Computed values

Li2Cu2HfS4 in P-42m by DFT-PBE -> mass density 4.00 g/cm3, cohesive energy of the solid 4.22 eV per atom
VCuO2 in R-3m by DFT-r2SCAN -> ΔHf -1.86 eV per atom
Mn2Ni3O6 in C2 by r2SCAN+U -> ΔHf -1.53 eV per atom
KCr2F6 in F222 by r2SCAN+U -> maximum local moment m_max 3.09 Bohr magnetons, magnetic polarization J 0.00 T, energetic preference for ferromagnetism over the lowest-lying alternative ordering -6 meV per magnetic atom